According to HSE12s, Cd substituting for V in BaV2P4O14 [P-1] (1 in 4) (remark: doubtful) has a calculated widest gap near the Fermi level of 1.913 eV.

According to r²SCAN+SOC, In substituting for Al in Ag2ZnAlTe4 [I-4] (1 in 4) has a density of states within about 0.4 eV of the Fermi level of 0.468 states/eV per atom.

According to r²SCAN, Be substituting for Al in C11b Cr2Al [I4/mmm] (20% Be) has a density of states within about 0.4 eV of the Fermi level of 0.721 states/eV per atom.

According to r²SCAN+D3(BJ), P_Ge in Ca1 Ge1 Mg1 [P4/nmm] (1 in 8) (remark: doubtful: the moment doesn't fit the electron count, so bands are partly filled on this k-mesh) has a net spin moment of the cell of 0.898 μB and a largest spin moment on one atom of 0.057 μB.

According to LDA, the (100) face of As4 Ga1 In4 N1 [I-4] (13.6 Å film) (remark: doubtful: it includes the strain energy of another functional's geometry) has a surface energy of 1.01 J/m².

According to r²SCAN, Ag4 Ge8 Hf3 Nb1 [I4mm] has a formation energy of -0.25 eV per atom.

At the GGA-PBEsol level, In_Cr in Cr1 N2 W1 [Cm] (1 in 8) shows a substitution energy of 3.35 eV.

According to HSE, the (001) face of Na1 Rb1 S2 Zn1 [C2/c] (10.6 Å film) has an electron affinity of 1.91 eV.

At the vdW-DF-cx level, the (001) face of Fe1 Mn2 [C2/c] (7.8 Å film) shows a density of states within about 0.2 eV of the Fermi level of 1.062 states/eV per atom.

According to HSE, Bi2 O6 Pd1 Sr1 [R3] has a calculated widest gap near the Fermi level of 2.219 eV and a calculated gap between filled and empty levels of 2.219 eV.

At the GGA-PBEsol level, the (10-10) surface of Co3Zn [R-3m] (6.5 Å film) shows a work function of 4.59 eV.

According to HSE, Al1 As4 Ga1 Mg1 Sn1 [I-4] has a shear modulus (Hill average) of 33.84 GPa, a Young's modulus (Hill average) of 86.32 GPa, an energy of mixing from MgGa2SnAs4 and MgAl2SnAs4 in the I-42m structure of 1.064 meV/atom, a Poisson's ratio (Hill average) of 0.275, a longitudinal speed of sound in a polycrystal of 4.938 km/s and a transverse speed of sound in a polycrystal of 2.750 km/s.